Calculated properties

LaSi2/BP(001) Schottky junction by r2SCAN → specific interfacial energy 0.188 J/m2
junction between InAlP (In content 25%) and InGaP (In content 12.5%), strained to GaP (001) by HSE06 + SOC → conduction band offset (In0.125Ga0.875P relative to In0.25Al0.75P) 0.433 eV, valence band offset (In0.25Al0.75P relative to In0.125Ga0.875P) -0.344 eV, calculated band gap Eg of In0.25Al0.75P 2.02 eV, calculated band gap Eg of In0.125Ga0.875P 2.11 eV